First-principles data

DFT-r2SCAN run on extra W atom in organosilicate low-k glass (SiCOH) with one methyl group bonded to each Si, charge q = +1, average of all cells (remark: not checked against measurements; the glass is a bond-switching model; a saddle is unconfirmed; a lower path may be missing) finished: energy barrier to migrate 10 Å from the most stable site = 4.95 eV
r²SCAN+rVV10 on r²SCAN geometries run on interstitial Sr in amorphous Si2N2O, charge q = 0, average of all cells (remark: not checked against measurements; a learned potential made the glass; the guest binds to a flaw of the glass in some cells; a lower path may be missing; the glass settles at the lowest site, which raises the barrier) finished: energy barrier to migrate 10 Å from the most stable site = 4.35 eV
r²SCAN+rVV10 on r²SCAN geometries run on an extra Pt atom in hydrogenated amorphous silicon carbonitride (SiCN:H) with 39% H, charge 0, mean over cells (remark: not checked against measurements; the glass is a bond-switching model; a lower path may be missing) finished: energy barrier to migrate 10 Å from the most stable site = 2.97 eV
r²SCAN+rVV10 on r²SCAN geometries run on a-SiOₓ, x = 1.75, with a single Mo interstitial, charge q = +1, average of all cells (remark: not checked against measurements; the glass is a bond-switching model) finished: energy barrier to migrate 10 Å from the most stable site = 1.19 eV
DFT-r2SCAN run on interstitial Rh in amorphous Zr2Al2O7, charge q = +1, average of all cells (remark: not checked against measurements; a learned potential made the glass; an electronic state is unsure; a lower path may be missing) finished: energy barrier to migrate 10 Å from the most stable site = 2.74 eV
DFT-r2SCAN run on interstitial Ag in amorphous Al3O3N, charge q = +1, average of all cells (remark: not checked against measurements; a learned potential made the glass; a lower path may be missing) finished: energy barrier to migrate 10 Å from the most stable site = 2.49 eV
r²SCAN+rVV10 on r²SCAN geometries run on interstitial Mg in amorphous Ga2O3, charge q = +2, average of all cells (remark: not checked against measurements; a learned potential made the glass; a lower path may be missing) finished: energy barrier to migrate 10 Å from the most stable site = 2.86 eV
DD-PBE0 on r²SCAN geometries run on an extra Co atom in amorphous WO3, charge +3, mean over cells (remark: not checked against measurements; a learned potential made the glass; a saddle is unconfirmed; a lower path may be missing) finished: energy barrier to migrate 10 Å from the most stable site = 2.87 eV